DFT (r2SCAN) gives monoclinic Ru$_2$Rh [C2/m, No. 12] an energy of formation of 0.00 eV per atom. DFT (r2SCAN) predicts that triclinic KCrSbAsS$_7$ [P1, No. 1] (remark: doubtful: it includes the strain energy of another functional's geometry) has an energy of formation of -0.50 eV per atom. rev-vdW-DF2 predicts that rhombohedral MoSn$_2$S$_6$ [R-3, No. 148] has an energy of formation of -0.54 eV per atom. DFT (LDA) gives monoclinic ordered In$_{0.625}$Al$_{0.125}$Ga$_{0.25}$Te [C2, No. 5] an energy of formation of -0.22 eV per atom. DFT-PBE gives N-phase NaNbO$_3$ (remark: doubtful: it includes the strain energy of another functional's geometry) an energy of formation of -2.53 eV per atom. As measured, NaNbO3 (Pbcm) has a formation enthalpy of -1315.9 kJ/mol, or -2.7277 eV/atom (298 K). PET-OMat-S (machine-learned potential) predicts that monoclinic Mo$_3$Co$_3$Ge$_2$Si$_2$ [Pm, No. 6] has an energy of formation of -0.19 eV per atom. PET-OMat-S+D3(BJ) (machine-learned potential) gives a 2D sheet of ordered Hf$_{0.75}$Zr$_{0.25}$Se$_{1.25}$S$_{0.75}$ an energy of formation of -1.37 eV per atom. DFT (LDA) gives orthorhombic Ir$_5$Co$_3$Al$_8$ [Amm2, No. 38] an energy of formation of -0.86 eV per atom. DFT-PBEsol gives monoclinic TaAs$_2$ [C2/m, No. 12] an energy of formation of -0.52 eV per atom. DFT (LDA) predicts that orthorhombic ordered RbCaCl$_{2.5}$Br$_{0.5}$ [Cmmm, No. 65] has an energy of formation of -2.44 eV per atom. MACE-MPA-0 (machine-learned potential) gives tetragonal Na$_6$SbPS$_8$ [P-4, No. 81] an energy of formation of -0.84 eV per atom. PET-OMat-S (machine-learned potential) predicts that Al5GaN4As2 [P31m] has an energy of formation of -0.69 eV per atom. PET-MAD-S 1.6 (machine-learned potential) gives YAl5N6 [C2/m] an energy of formation of -1.40 eV per atom. rSCAN gives hexagonal Be$_3$Y$_2$As$_4$ [P-6m2, No. 187] an energy of formation of -0.69 eV per atom.